Simulation summary

| compound | symmetry | system | functional | remark | E_form [eV] |
|---|---|---|---|---|---|
| Al3GaInN5 | Imm2 | neutral Ga antisite on the In site (GaIn), 50-atom supercell, referenced to the pure elements | LDA | doubtful: it includes the strain energy of another functional's geometry | -1.25 |
| Cd5MgS2Se4 | R3 | neutral S vacancy defect (VS) (next to 4 Cd), 24-atom supercell, referenced to the pure elements | LDA | doubtful: it includes the strain energy of another functional's geometry | 3.30 |
| ZnCd7Se5Te3 | P3m1 | neutral Cd vacancy defect (VCd) (site 6 of 7), 48-atom supercell, referenced to the pure elements | r2SCAN | - | 2.66 |
| ZrLa6O12 | R-3 | neutral O vacancy defect (VO) (next to 1 Zr), 38-atom supercell, referenced to the pure elements | r2SCAN | - | -0.51 |